[DFT (LDA)] orthorhombic Co4PdFe in Pmm2, no. 25 (remark: without LO-TO splitting): highest Γ-point phonon frequency = 274 cm-1
[PET-OMat-S (machine-learned potential)] trigonal KYZnCl6 in P312, no. 149 (remark: without LO-TO splitting): highest Γ-point phonon frequency = 258 cm-1
[PET-OMat-S (machine-learned potential)] trigonal BaMoPO6 in P312, no. 149 (remark: without LO-TO splitting): highest Γ-point phonon frequency = 762 cm-1
[DFT (PBEsol)] tetragonal WPt4 in I4/m, no. 87 (remark: without LO-TO splitting): highest Γ-point phonon frequency = 179 cm-1
[PET-OMAD-S (machine-learned potential)] monoclinic Ta3Si4Ge2 in C2, no. 5 (remark: without LO-TO splitting): highest Γ-point phonon frequency = 385 cm-1
[MACE-MPA-0 (machine-learned potential)] Zr2FeNi9 in P4/mmm (remark: without LO-TO splitting): highest Γ-point phonon frequency = 250 cm-1
[PET-OMat-S (machine-learned potential)] rhombohedral Fe2RhMn3Ni2 in R3m, no. 160 (remark: without LO-TO splitting): highest Γ-point phonon frequency = 269 cm-1
[PET-OMAD-S+D3(BJ) (machine-learned potential)] triclinic C12H10N2Te2 in P1, no. 1 (remark: without LO-TO splitting): highest Γ-point phonon frequency = 3027 cm-1